With r²SCAN, we obtain for orthorhombic Ca3Y2Si3O12 [Pnma] a mass per unit volume of 3.66 g/cm3, an energy above the convex hull of competing phases of 8 meV/atom and an atomisation energy per atom of 6.58 eV/atom.
With r²SCAN, we obtain for rhombohedral Zn2ScSbO6 [R3] a mass per unit volume of 5.88 g/cm3, an energy above the convex hull of competing phases of 8 meV/atom and an atomisation energy per atom of 4.81 eV/atom.
Calculations on a (100) slab of monoclinic CsSrAsTe3 [P21/c] with r2SCAN+rVV10 yield a molecular adsorption energy of H2 with the functional used of -0.08 eV.
With r²SCAN, we obtain for the (100) surface of Tl24SrZn7Cl40 [I-4m2] (remark: perhaps lowered by a distortion) a specific surface energy of 0.16 J/m².
Calculations on a (01-15) slab of rhombohedral Ta2Mn3Ir [R-3m] with r²SCAN yield an electron work function of 4.33 eV.
With r2SCAN+rVV10, we obtain for trigonal Sc3Sb2S [P-3m1] a theoretical band gap Eg of 0.00 eV.
With a hydrogen-like model (on r2SCAN+rVV10's band mass), we obtain for a substitutional F impurity at the O site in orthorhombic Zn2AlO2N [Cmc21] (remark: a hydrogen-like estimate) an ionisation energy of the defect's deepest level with respect to the nearer band edge (HSE06) of 0.05 eV and a HSE06 dopant donor ionization energy EC − ED of 0.05 eV.
Calculations on the (112) surface of Ta2ZnGa5 [P-4m2] with RPBE (remark: on (112), next to Ga, Ta and Zn) yield a dissociative adsorption barrier of gas-phase N2 (RPBE) of 1.62 eV, a dissociation barrier of adsorbed N2 (RPBE) of 2.29 eV and a RPBE energy of the N2 dissociation transition state relative to the gas-phase molecule and clean surface of 1.62 eV.